Calculated properties

RPBE//rev-vdW-DF2 gives CHCH$_{2}$CH$_{2}$C adsorbed on the Ir (111) facet (remark: the same calculation in rev-vdW-DF2 missed its lab check) a ΔE$_{form}$ (ref. CH$_{4}$(g) and H$_{2}$(g)) of 4.25 eV.
r2SCAN+rVV10//rev-vdW-DF2 predicts that CH$_{2}$C(O)CHC(C)O adsorbed on the Co (0001) facet (remark: the same calculation in rev-vdW-DF2 missed its lab check; its magnetic state may differ from rev-vdW-DF2's) has an E$_{f}$ [CH$_{4}$(g)/H$_{2}$O(g)/H$_{2}$(g) reference] of 6.97 eV.
HISS predicts that Cl on O's site in amorphous In-Ga-Zn oxide (In:Ga:Zn = 3:1:1) (mean over sites, Fermi level at the conduction band minimum, against ½Cl2 and ½O2) (remark: a learned potential made the glass; not checked against measurements; some sites trap no further electrons) has an energy required to form the defect in charge state +1 of 1.81 eV.
r2SCAN+rVV10//rev-vdW-DF2 gives Ti(CH3CH(CH3)O)2 adsorbed on N/Ti-terminated TiN(100) (remark: the same calculation in rev-vdW-DF2 missed its lab check) a formation energy ΔE$_{f}$ with respect to solid titanium and gaseous CH$_{4}$, H$_{2}$O and H$_{2}$ of 0.91 eV.
optB88-vdW//rev-vdW-DF2 gives SiClOCH(CH$_{2}$N(CH$_{3}$)$_{2}$)(CH$_{3}$) adsorbed on the mixed Ni/Si-terminated NiSi(111) surface (remark: the same calculation in rev-vdW-DF2 missed its lab check) a formation energy (against CH4(g), NH3(g), H2O(g), SiH4(g), HCl(g) and H2(g)) of 0.90 eV.
r2SCAN gives interstitial O$_{2}$ in a-InGaZnO$_{4}$ (site adjoining a void, optimized at q = 0 to O$_{2}$ of spin multiplicity 3, one O with a 2.62 Å bond to In, the other with no M–O bond, ε$_{F}$ at the CBM, chemical potential from O$_{2}$ gas) (remark: a learned potential made the glass; not checked against measurements, and a related check on crystals missed; without dispersion; one site in one model) an energy required to form the defect in charge state 0 of 0.39 eV and an energy required to form the defect in charge state -1 of -0.07 eV.
HSE06 gives an interstitial O2 molecule in amorphous In-Zn oxide (In:Zn = 1:1) (at a site beside a void where it rests at charge 0 as a triplet O2 molecule, with O bonded to no metal, and O bonded to no metal, Fermi level at the conduction band minimum, against O2 gas) (remark: a learned potential made the glass; not checked against measurements, and a related check on crystals missed; without dispersion; one site in one model) an energy required to form the defect in charge state 0 of 0.97 eV, an energy required to form the defect in charge state -1 of 0.51 eV and an energy required to form the defect in charge state -2 of 0.53 eV.
HSE06 (relaxed in HSE06) gives Cl-doped amorphous Ga-Zn-O (one Cl_O, Ga:Zn = 1:5) (O site with original O–Zn bond lengths of 1.96, 2.00, 2.02 and 2.03 Å, E$_{F}$ at the CBM, referenced to ½Cl$_{2}$ and ½O$_{2}$) (remark: a learned potential made the glass; not checked against measurements; one site in one model) an energy required to form the defect in charge state +1 of 1.38 eV.
rev-vdW-DF2 predicts that CH3N(CH3)CH2CN(CH2)CH3 adsorbed on Si-terminated NiSi2(111) (remark: this method missed its lab check) has an E$_{f}$ [CH$_{4}$(g)/NH$_{3}$(g)/H$_{2}$(g) reference] of 5.31 eV.
r2SCAN+rVV10//rev-vdW-DF2 predicts that CHCHO adsorbed on the Rh (111) facet (remark: the same calculation in rev-vdW-DF2 missed its lab check; the slab's lower magnetic state isn't used) has an E$_{f}$ [CH$_{4}$(g)/H$_{2}$O(g)/H$_{2}$(g) reference] of 2.31 eV.
r2SCAN predicts that interstitial hydrogen in amorphous indium gallium zinc oxide (In:Ga:Zn = 1:4:1) (site mean, E$_{F}$ set to the CBM, μ = ½E(H$_{2}$)) (remark: a learned potential made the glass; not checked against measurements; some of its traps are shallow in r2SCAN, and may ionise in a larger cell) has an energy required to form the defect in charge state -1 of 0.63 eV.
HSE06 gives F-doped amorphous Ga-Zn-O (one F_O, Ga:Zn = 1:2) (for E$_{F}$ at the conduction band minimum and ½F$_{2}$ and ½O$_{2}$ reservoirs, at the oxygen site formerly bound to gallium at 1.83 and 1.85 Å and zinc at 1.99 Å) (remark: a learned potential made the glass; not checked against measurements; one site in one model) an energy required to form the defect in charge state +1 of 0.03 eV and an energy required to form the defect in charge state -1 of 0.95 eV.